interstitial hydrogen close to the interface of nitridated SiO2 on the polar faces of 4H-SiC, 4.7 Å into the 4H-SiC from interface 2, the C face, (000-1), of 4H-SiC against nitrided SiO2, bonded to 1 C at charge +1, bonded to 4 Si at charge -1 | TASK (remark: one site in one model; its depth differs with its charge; the same calculation in HSE06 missed its lab check) | thermodynamic charge-state transition energy (+1/-1) measured from the valence band top of 4H-SiC: 1.50 eV